TiVTaS$_{6}$ (P3m1, trigonal) / rVV10+SOC / density of states within about 0.2 eV of the Fermi level: 0.446 states/eV per atom / largest spin moment on one atom: 1.057 μB / largest orbital moment on one atom, in size: 0.012 μB